First-principles data

crystal  symmetry  case  theory  remark  work function [eV]  experiment
(100)-oriented Ta5Nb surface  P2/m, no. 10  thickness t = 11.4 Å  r2SCAN meta-GGA  -  3.97  -
PdNi2  P-3m1  (10-10) surface, 11.4 Å film  DFT (PBE)  -  4.87  -
(110)-oriented fluorite-type ScH2 surface  Fm-3m, no. 225  thickness t = 10.0 Å  DFT-LDA  -  2.58  -
(110)-oriented β-LiPb surface  Pm-3m, no. 221  thickness t = 9.9 Å  DFT (PBEsol)  -  3.61  -
InSb  -  (110) film, about 9 Å thick, with N for the outermost Sb  DFT (PBE)  -  4.55  -
(100)-oriented CoPd surface  Pmmn, no. 59  thickness t = 9.2 Å  r2SCAN meta-GGA  -  4.36  -
TaVN2  P-6m2  (11-20) surface, 5.7 Å film  r2SCAN meta-GGA  doubtful  4.08  -
(100)-oriented D022 TaAl3 surface  -  thickness t = 3.9 Å  DFT (PBE)  -  4.27  TaAl3 (phase not stated): work function 3 eV (1500 K, approximate)
Fe  Fm-3m  (111) surface, 3.9 Å film  DFT (PBE)  doubtful  5.06  Fe (bcc, Im-3m): work function 4.81 eV (single crystal, (111) face, photoemission)
VB  -  (001) film, about 9 Å thick  DFT (PBE)  -  3.92  -
CaAlSi  -  (11-20)-oriented film, ca. 10 Å thick, in the ordered crystal's own setting, outermost Ca sites occupied by Cd  MS2  -  4.78  -
TaNbN2  P-6m2  (11-20) surface, 4.4 Å film  DFT (PBE)  -  4.01  -